ZrHfSr2O6 (Pmna, #53), neutral zirconium vacancy (V_{Zr}), 40-atom cell, from the pure elements; SevenNet-0 (machine-learned potential); formation enthalpy: 15.74 eV
BiSnSbTe4 (R3m, #160), 2D sheet, 2 layers; vdW-DF-cx; cleavage energy: 0.40 J/m2
Hf2CN (R-3m, #166), molybdenum-on-hafnium substitution (Mo_{Hf}) (next to 3 C and 3 N), under -0.5% of biaxial strain in the (0001) plane ({111} on the underlying cubic axes), 1 in 16; PET-MAD-S 1.6 (machine-learned potential); ΔE_sub: 2.52 eV
MgZnSiS4 (Imma); DFT-PBEsol; compression modulus: 80 GPa
(001) PdTe2 surface (Pa-3, #205), 6.7 Å film; PET-OMat-S (machine-learned potential); surface energy γ: 0.20 J/m2
(110) zincblende HgS surface, 14.6 Å film; DFT-PBE; surface energy γ: 0.18 J/m2
HgZn7Se4S4 (Pm); DFT-PBE; enthalpy of formation: -0.66 eV/atom
SiC (P63/mmc), (10-10) surface, 12.4 Å film; r²SCAN+rVV10; vacuum work function: 6.20 eV [experiment: SiC (phase not stated): work function 4.4 eV]
(001) TiGeSi surface (C2/c, #15), 10.9 Å film; DFT (LDA); vacuum work function: 4.00 eV
RuTiSi (Pnma, #62), aluminum-on-silicon substitution (Al_{Si}), 25% Al; DFT-PBE (remark: doubtful: the average over energy may be far from the value at the Fermi level itself, and can even change the other way); mean density of states in a window of roughly ±0.4 eV centred on EF: 0.586 states/eV per atom
W4GeSi7 (Amm2, #38), gallium-on-silicon substitution (Ga_{Si}) (site 3 of 5), 1 in 14; DFT-PBE; ΔE_sub: 0.45 eV
CuBiSCl2 (Cmcm), Zr substituting for Bi, 25% Zr; DFT (LDA) (remark: doubtful: the moment doesn't fit the electron count, so bands are partly filled on this k-mesh); total spin moment ms of the cell: 0.782 μB; max. atomic spin moment ms: 0.391 μB
(010) Ag3Na2Cl5 surface (C2/m, #12), 3.9 Å film; HSEsol; computed E_gap: 4.04 eV
TiMoN (I41md); DFT-r2SCAN (remark: doubtful: it includes the strain energy of another functional's geometry); enthalpy of formation: -0.92 eV/atom
Ti2LaKO6 (Amm2, #38), nitrogen-on-oxygen substitution (N_{O}) (site 3 of 3), 1 in 18; DFT-PBE; a-axis lattice constant: 7.913 Å; b: 5.596 Å; c-axis lattice parameter: 5.605 Å; average distance from the dopant site to its 2 nearest neighbors: 1.970 Å; relative change in volume per atom: 0.834 %
WTeS (C2/m, #12); DFT-PBE; directional harmonic mean hole mass ⟨1/mh*⟩⁻¹: 0.932 m_e